Q: What does r2SCAN+rVV10 give for BaSrTa4O12 (P2/m) (remark: doubtful)?
A: The hole conductivity effective mass (directional harmonic mean) is 1.738 m₀.

Task: estimate the DFT (r2SCAN) result for triclinic AlAsS$_{3}$Se (P1) (remark: doubtful).
Answer: hole conductivity effective mass (directional harmonic mean) 1.332 m₀

Task: estimate the vdW-DF3-opt1 result for monoclinic Rb$_{2}$LaBiS$_{4}$ (P2/m).
Answer: hole conductivity effective mass (directional harmonic mean) 0.666 m₀

Q: What does DFT (r2SCAN) give for Sr2Ge (Fm-3m)?
A: The hole conductivity effective mass (directional harmonic mean) is 0.622 m₀.

Q: What does LAK give for Ti2SnS6 (P-3m1)?
A: The hole conductivity effective mass (directional harmonic mean) is 0.909 m₀.

Q: What does DFT (PBEsol) give for orthorhombic Ca$_{2}$Al$_{2}$S$_{5}$ (Ima2) (remark: doubtful)?
A: The hole conductivity effective mass (directional harmonic mean) is 0.649 m₀.

Task: estimate the DFT (PBEsol) result for monoclinic LuHOSe (P2$_{1}$/m) (remark: doubtful).
Answer: hole conductivity effective mass (directional harmonic mean) 0.715 m₀

Task: estimate the EV93 result for RbAcS2 (P63/mmc).
Answer: hole conductivity effective mass (directional harmonic mean) 2.780 m₀